Simulation summary

According to r2SCAN+U, Rb3CeP2O8 [No. 164] has a mean net atomic charge of Rb from Bader analysis of 0.88 e, a mean net atomic charge of Ce from Bader analysis of 2.25 e, a mean net atomic charge of P from Bader analysis of 3.85 e and a mean net atomic charge of O from Bader analysis of -1.57 e.

At the r2SCAN+U level, CuCoP2O7 [P1] shows a mean net atomic charge of Cu from Bader analysis of 1.33 e, a mean net atomic charge of Co from Bader analysis of 1.49 e, a mean net atomic charge of P from Bader analysis of 3.90 e and a mean net atomic charge of O from Bader analysis of -1.52 e.

According to r2SCAN meta-GGA, GaZn6Au6 [No. 191] has a mean net atomic charge of Au from Bader analysis of -0.54 e, a mean net atomic charge of Zn from Bader analysis of 0.45 e and a mean net atomic charge of Ga from Bader analysis of 0.52 e.

According to r2SCAN+rVV10, C13H8BrClFNO [P-1] has a mean net atomic charge of F from Bader analysis of -0.70 e.

According to r2SCAN meta-GGA, ZnCuMg2 [No. 63] has a mean net atomic charge of Mg from Bader analysis of 1.50 e, a mean net atomic charge of Cu from Bader analysis of -2.19 e and a mean net atomic charge of Zn from Bader analysis of -0.81 e.

According to r2SCAN meta-GGA, Ti2WZn [P4/mmm] has a mean net atomic charge of Ti from Bader analysis of 1.16 e, a mean net atomic charge of W from Bader analysis of -1.40 e and a mean net atomic charge of Zn from Bader analysis of -0.92 e.

At the r2SCAN meta-GGA level, NbTiZr2 [No. 225] shows a mean net atomic charge of Zr from Bader analysis of 0.52 e, a mean net atomic charge of Ti from Bader analysis of 0.37 e and a mean net atomic charge of Nb from Bader analysis of -1.42 e.

According to r2SCAN meta-GGA, BiTi2 [No. 63] has a mean net atomic charge of Ti from Bader analysis of 0.69 e and a mean net atomic charge of Bi from Bader analysis of -1.39 e.

According to r2SCAN meta-GGA, NiMgGe3 [No. 65] has a mean net atomic charge of Mg from Bader analysis of 1.64 e, a mean net atomic charge of Ni from Bader analysis of -0.63 e and a mean net atomic charge of Ge from Bader analysis of -0.34 e.

At the r2SCAN+rVV10 level, (NH4)2C4O4 [P21/c] shows a mean net atomic charge of C from Bader analysis of 0.86 e, a mean net atomic charge of H from Bader analysis of 0.51 e, a mean net atomic charge of O from Bader analysis of -1.27 e and a mean net atomic charge of N from Bader analysis of -1.21 e.

At the r2SCAN meta-GGA level, rutile RhO2 shows a mean net atomic charge of Rh from Bader analysis of 1.71 e and a mean net atomic charge of O from Bader analysis of -0.85 e.

According to r2SCAN+U, CaLaMn2O6 [Pmn21] has a mean net atomic charge of Ca from Bader analysis of 1.61 e, a mean net atomic charge of La from Bader analysis of 2.16 e, a mean net atomic charge of Mn from Bader analysis of 1.90 e and a mean net atomic charge of O from Bader analysis of -1.26 e.